1. CsHg$_8$ (I4/mmm), (301) surface: r2SCAN work function Φ 3.00 eV